Crystal & Symmetry & System & Theory & Electronic density of states near the Fermi level (within about 0.4 eV) [states/eV per atom] \\
\hline
IrIn5 & I4/mcm, #140 & neutral Ir vacancy (VIr), 24 atoms/cell & DFT (r2SCAN) & 0.364 \\
mitrofanovite Pt3Te4 & - & Se incorporated on the Te sublattice (SeTe) (site 1 of 2), 1 out of 16 & optB88-vdW & 0.342 \\